At the DFT-LDA level, a neutral germanium self-interstitial (Ge_i) in α-quartz GeO2 (27-atom simulation cell) shows a largest shift of a host atom of 1.415 Å.
At the DFT (PBEsol) level, a neutral vacant oxygen site (Va_O) (3-fold site) in trigonal SnCdCu2O4 in No. 149 (24-atom simulation cell) shows a largest shift of a host atom of 0.538 Å.
According to r²SCAN+rVV10, a neutral tin self-interstitial (Sn_i) in trigonal SnSSe in No. 156 (24-atom simulation cell) has a largest shift of a host atom of 0.298 Å.
At the DFT (PBEsol) level, a neutral vacant silicon site (Va_Si) (site 2 of 4) in trigonal Si2CGe in No. 156 (32-atom simulation cell) shows a largest shift of a host atom of 0.512 Å.
At the PBE+D3(BJ) level, a neutral Se interstitial in ZrSn3S3Se5 in Pm (24-atom cell) shows a largest shift of a host atom of 1.089 Å.
At the DFT (PBEsol) level, a neutral indium self-interstitial (In_i) in tetragonal In4Ba in No. 139 (25-atom simulation cell) shows a largest shift of a host atom of 1.115 Å.
According to DFT (PBE), a neutral N interstitial in HfZr2N3 in P2/m (24-atom cell) has a largest shift of a host atom of 0.304 Å.
According to DFT (PBEsol), neutral carbon in an interstitial position (C_i) in Pd (27-atom simulation cell) has a largest shift of a host atom of 0.053 Å.
At the DFT (PBEsol) level, a neutral germanium self-interstitial (Ge_i) in hexagonal GeC in No. 187 (36-atom simulation cell) shows a largest shift of a host atom of 2.111 Å.
According to DFT-LDA, neutral copper in an interstitial position (Cu_i) in antifluorite K2Se (24-atom simulation cell) has a largest shift of a host atom of 1.465 Å.
At the PBE+D3(BJ) level, a neutral H interstitial in Ga4Se3S in P3m1 (under +2% of biaxial strain in the (0001) plane, 32-atom cell) shows a largest shift of a host atom of 0.530 Å.
At the DFT (PBEsol) level, a neutral Sn interstitial in SnSi3Ge4 in Amm2 (32-atom cell) shows a largest shift of a host atom of 1.316 Å.